DFT results

1. Ni8RhTe8 (Fm-3m): DFT (r2SCAN) reflectivity (450 nm) 43 %, reflectivity (550 nm) 58 %, reflectivity (633 nm) 58 %, reflectivity (650 nm) 58 %
2. Ag6Au5Zn (Immm): DFT (r2SCAN) reflectivity (450 nm) 55 %, reflectivity (550 nm) 85 %, reflectivity (633 nm) 92 %, reflectivity (650 nm) 93 %
3. Ti4AuC2P (P-6m2): DFT (r2SCAN) reflectivity (450 nm) 49 %, reflectivity (550 nm) 43 %, reflectivity (633 nm) 45 %, reflectivity (650 nm) 47 %
4. HfNb2 (I4/mmm): DFT (r2SCAN) reflectivity (450 nm) 53 %, reflectivity (550 nm) 54 %, reflectivity (633 nm) 58 %, reflectivity (650 nm) 60 %
5. La2IrAgIn (P2_1/m): DFT (r2SCAN) reflectivity (450 nm) 47 %, reflectivity (550 nm) 51 %, reflectivity (633 nm) 50 %, reflectivity (650 nm) 50 %
6. La2Pt8As (Amm2): DFT (r2SCAN) reflectivity (450 nm) 53 %, reflectivity (550 nm) 57 %, reflectivity (633 nm) 60 %, reflectivity (650 nm) 60 %
7. Ni6Zn2B (Fm-3m): DFT (r2SCAN) reflectivity (450 nm) 49 %, reflectivity (550 nm) 60 %, reflectivity (633 nm) 65 %, reflectivity (650 nm) 66 %
8. PtAlGe (F-43m): DFT (r2SCAN) reflectivity (450 nm) 37 %, reflectivity (550 nm) 39 %, reflectivity (633 nm) 53 %, reflectivity (650 nm) 57 %
9. La2Pt3Ge4Si (P-4m2): DFT (r2SCAN) reflectivity (450 nm) 50 %, reflectivity (550 nm) 52 %, reflectivity (633 nm) 56 %, reflectivity (650 nm) 57 %
10. Ni3AlGe (P-1): DFT (r2SCAN) reflectivity (450 nm) 43 %, reflectivity (550 nm) 49 %, reflectivity (633 nm) 54 %, reflectivity (650 nm) 55 %
11. Sr2Pt4ZnSi3 (P-4m2): DFT (r2SCAN) reflectivity (450 nm) 53 %, reflectivity (550 nm) 53 %, reflectivity (633 nm) 58 %, reflectivity (650 nm) 59 %
12. Y2ScAuC (P4/mmm): DFT (r2SCAN) reflectivity (450 nm) 40 %, reflectivity (550 nm) 38 %, reflectivity (633 nm) 45 %, reflectivity (650 nm) 46 %